Q: What does r2SCAN with HSE06 band edges give for silicon at the arsenic position in tetragonal As$_2$O$_5$ (Wyckoff site 4a, x = 0.72, y = 0.72, z = 0) (remark: further charges may be stable)?
A: The emission width at 300 K (electron capture at charge 0) is 0.74 eV.

Q: What does r2SCAN+rVV10 with HSE06 band edges give for vanadium at the lanthanum position in BaLaAuTeSe$_2$ in Cmcm, no. 63 (remark: further charges may be stable)?
A: The emission width at 300 K (electron capture at charge 0) is 0.33 eV.

Q: What does r2SCAN with HSE06 band edges give for a lithium vacancy in Li$_4$Ta$_3$NbO$_{12}$ in R3, no. 146 (Wyckoff site 3a, x = 0, y = 0, z = 0.5)?
A: The emission width at 300 K (electron capture at charge 0) is 0.72 eV.

Q: What does r2SCAN with HSE06 band edges give for the aluminum self-interstitial in SrAl$_2$O$_4$ in P2$_1$, no. 4 (remark: further charges may be stable)?
A: The emission width at 300 K (hole capture at charge +1) is 0.74 eV.

Q: What does r2SCAN with HSE06 band edges give for Co on Cu's site in BaCu2GeS4 in P3121 (remark: further charges may be stable)?
A: The emission width at 300 K (electron capture at charge +1) is 0.27 eV.

Q: What does r2SCAN with HSE06 band edges give for an oxygen vacancy in LaAgOS in P4/nmm, no. 129 (remark: further charges may be stable; The perfect crystal gains by a distortion that a defect or a carrier set off in another calculation, so it is probably unstable at 0 K, and these numbers are for the undistorted form)?
A: The emission width at 300 K (hole capture at charge +1) is 0.43 eV.

Task: estimate the r2SCAN+rVV10 with HSE06 band edges result for Br on S's site in β-GaS in P63/mmc.
Answer: emission width at 300 K (hole capture at charge 0) 0.44 eV

Task: estimate the r2SCAN with HSE06 band edges result for zirconium at the yttrium position in Y$_2$(CN$_2$)$_3$ in C2/m, no. 12 (remark: further charges may be stable).
Answer: emission width at 300 K (hole capture at charge 0) 0.48 eV

Q: What does r2SCAN with HSE06 band edges give for the potassium self-interstitial in K$_2$TiO$_3$ in Cmcm, no. 63 (remark: further charges may be stable)?
A: The emission width at 300 K (hole capture at charge 0) is 0.68 eV.

Task: estimate the r2SCAN with HSE06 band edges result for potassium at the barium position in Ba$_4$Hf$_3$O$_{10}$ in I4/mmm, no. 139 (crystallographic site 4e, x/a = 0, y/b = 0, z/c = 0.3).
Answer: emission width at 300 K (electron capture at charge 0) 0.62 eV

Q: What does r2SCAN with HSE06 band edges give for an yttrium vacancy in Gd2S3-type Y$_2$O$_3$ in Pnma, no. 62 (Wyck. 4c, x/a = 0.18, y/b = 0.25, z/c = 0.2) (remark: further charges may be stable)?
A: The emission width at 300 K (electron capture at charge -2) is 0.69 eV.

Task: estimate the r2SCAN with HSE06 band edges result for oxygen at the phosphorus position in chalcopyrite BeGeP$_2$.
Answer: emission width at 300 K (hole capture at charge -1) 0.34 eV

Q: What does r2SCAN with HSE06 band edges give for selenium at the arsenic position in Ga$_2$Al$_2$As$_2$O$_9$ in Pbam, no. 55?
A: The emission width at 300 K (hole capture at charge -1) is 0.72 eV.

Q: What does r2SCAN with HSE06 band edges give for a magnesium antisite on the silicon site in orthorhombic MgSiN$_2$?
A: The emission width at 300 K (electron capture at charge -1) is 0.59 eV.

Q: What does r2SCAN with HSE06 band edges give for aluminum at the hafnium position in K2NiF4-type Sr$_2$HfO$_4$ (remark: further charges may be stable; The perfect crystal gains by a distortion that a defect or a carrier set off in another calculation, so it is probably unstable at 0 K, and these numbers are for the undistorted form)?
A: The emission width at 300 K (electron capture at charge 0) is 0.74 eV.

Q: What does r2SCAN with HSE06 band edges give for sulfur at the fluorine position in Li$_2$HfF$_6$ in P-31m, no. 162 (remark: further charges may be stable)?
A: The emission width at 300 K (hole capture at charge -1) is 0.77 eV.

Q: What does r2SCAN with HSE06 band edges give for nitrogen at the oxygen position in Ba$_4$Ga$_2$O$_7$ in P2$_1$/c, no. 14 (Wyckoff site 2a, x = 0, y = 0, z = 0)?
A: The emission width at 300 K (electron capture at charge 0) is 0.62 eV.

Q: What does r2SCAN+rVV10 with HSE06 band edges give for a fluorine vacancy in BaAgTeF in P4/nmm, no. 129?
A: The emission width at 300 K (hole capture at charge 0) is 0.34 eV.

Q: What does r2SCAN with HSE06 band edges give for fluorine at the oxygen position in LaV$_2$O$_6$(IO$_3$) in Pbcm, no. 57 (crystallographic site 4d, (x, y, z) = (0.48, 1.0, 0.25))?
A: The emission width at 300 K (hole capture at charge 0) is 0.74 eV.

Q: What does r2SCAN with HSE06 band edges give for tungsten at the carbon position in 4H-SiC (Wyckoff site 2b, x = 1/3, y = 2/3, z = 0.44) (remark: further charges may be stable)?
A: The emission width at 300 K (electron capture at charge +2) is 0.51 eV.

Q: What does r2SCAN with HSE06 band edges give for silicon at the vanadium position in Ca$_2$BiVO$_6$ in Cmc2$_1$, no. 36 (remark: further charges may be stable)?
A: The emission width at 300 K (electron capture at charge 0) is 0.73 eV.

Task: estimate the r2SCAN with HSE06 band edges result for fluorine at the oxygen position in NbO(AsO$_4$) in P4/n, no. 85 (Wyck. 2c, x/a = 0.25, y/b = 0.25, z/c = 0.73) (remark: further charges may be stable).
Answer: emission width at 300 K (hole capture at charge 0) 0.61 eV

Task: estimate the r2SCAN with HSE06 band edges result for the oxygen self-interstitial in ordered Mg$_{0.8}$Zn$_{0.2}$O in C2/m, no. 12 (remark: further charges may be stable).
Answer: emission width at 300 K (hole capture at charge -2) 0.84 eV

Q: What does r2SCAN with HSE06 band edges give for F vacancy in perovskite KMgF3 in Pm-3m?
A: The emission width at 300 K (hole capture at charge 0) is 0.81 eV.